Q: What does hybrid DFT (HSE06) give for HfPdAuIn [Imm2, No. 44]?
A: The calculated band gap is 0.00 eV.